Computed values

When a neutral Sb antisite on the Ga site (SbGa) (site 6 of 7) in Ga$_{7}$AlAsSb$_{7}$ (R3m, #160) (48-atom supercell) is calculated with HSE, the computed E$_{gap}$ (HOMO-LUMO) is 0.000 eV. When a neutral Ir antisite on the Y site (IrY) in intermetallic SrYIr$_{4}$ (F$\bar{4}$3m, #216) (24-atom cell, μ$_{i}$ = μ$_{i}$(pure element)) is calculated with GGA-PBEsol, the E$_{f}$ is 4.8 eV. When zinc tin telluride (ZnSn$_{3}$Te$_{4}$) (P4/mmm, #123) is calculated with PET-MAD-S 1.6 (machine-learned potential), the cell volume per atom is 30 Å³/atom. We ran GGA-PBEsol on the (110) surface of YScGe2 (Pmc21) (9.4 Å film) and found that its E$_{surf}$ is 1.4 J m-2. When W substituting for V in HfVGa (Imma) (1 in 12) is calculated with r²SCAN+SOC (remark: doubtful: it includes the strain energy of another functional's geometry), the substitutional energy is 0.3 eV. We ran HISS on the (100) surface of Sr5CaZn6 (Cmmm) (8.0 Å film) (remark: doubtful: it includes the strain energy of another functional's geometry) and found that its E$_{surf}$ is 0.6 J m-2. We ran HSE on zirconium gallium silicide (Zr$_{4}$GaSi) (I422, #97) and found that its near-Fermi-level density of states (DOS, window half-width ≈ 0.4 eV) is 0.607 states/eV per atom, its polycrystalline shear modulus in the Voigt-Reuss-Hill approximation is 82.85 GPa, its aggregate Young's modulus Y (VRH) is 202.6 GPa, its elastic stiffness c11 is 205.9 GPa, its elastic stiffness c12 is 65.55 GPa and its elastic stiffness c13 is 79.20 GPa. When a vanadium-for-Ge substitution (site 2 of 2) in alpha-Ge$_{3}$N$_{4}$ (1 of 12 replaced) is calculated with HSE (remark: doubtful: it includes the strain energy of another functional's geometry), the substitutional energy is -1.5 eV. We ran r²SCAN+D3(BJ)+SOC on Mg4La2PtPd (Amm2) and found that its near-Fermi-level density of states (DOS, window half-width ≈ 0.2 eV) is 0.511 states/eV per atom. We ran HISS on Ga substituting for Au in delta-AuSn (P63/mmc) (25% Ga) and found that its near-Fermi-level density of states (DOS, window half-width ≈ 0.4 eV) is 0.319 states/eV per atom. When the Sc$_{2}$GeS(10$\bar{1}$0) surface (R$\bar{3}$m, #166) (film 6.4 angstroms in thickness) is calculated with HISS+SOC, the computed bandgap energy is 0.0 eV. We ran r²SCAN on a film, in (010) orientation, of intermetallic Pd$_{6}$AuZn$_{2}$ (thickness ≈ 11 Å, indexed as {001} in the underlying tetragonal cell, Cu substituted for the outermost Pd) and found that its computed bandgap energy is 0.0 eV. We ran GGA-PBEsol on the (110) surface of Cr5Ir (P4/mmm) (4.0 Å film) (remark: doubtful) and found that its work function is 4.9 eV. We ran r²SCAN on a Lu-for-Ta substitution (LuTa) in anti-CdI2-type Ta$_{2}$C (1 of 18 replaced) and found that its a-axis lattice constant is 3.125 Å, its unit-cell parameter c is 4.974 Å, its average distance from the dopant site to its 3 nearest neighbors is 2.315 Å and its relative change in volume per atom is 1.598 %. When potassium silver oxide (KAgO$_{2}$) (Pmmm, #47) is calculated with r²SCAN, the a-axis lattice constant is 2.984 Å, the unit cell dimension b is 3.576 Å and the unit-cell parameter c is 5.868 Å. We ran HSE on a neutral Mg antisite on the Zn site (MgZn) in intermetallic MgLaZn$_{2}$In (I$\bar{4}$m2, #119) (25-atom supercell) and found that its near-Fermi-level density of states (DOS, window half-width ≈ 0.4 eV) is 0.447 states/eV per atom.